First-principles data

Within SCAN, a (001)-oriented rock-salt MgO surface (thickness t = 17.0 Å) is found to have an electron affinity of 1.29 eV. Experimentally, MgO (Fm-3m) has an electron affinity of 1.2 eV.

The (110) surface of CsKF2 in P4/mmm (5.7 Å film) was studied in r²SCAN, where its electron affinity equals 0.36 eV.

Within PBEsol, a (111)-oriented fluorite-type BaCl2 surface (thickness t = 4.2 Å) is found to have an electron affinity of 1.83 eV.

a (001)-oriented rock-salt AlN surface (thickness t = 18.2 Å) was studied in PBEsol, where its electron affinity equals 1.37 eV. In the lab, AlN (phase not stated) shows an electron affinity of 1.9 eV (clean surface, approximate).